[HSE06] KInO2 (R-3m, rhombohedral): theoretical VBM–CBM gap = 3.73 eV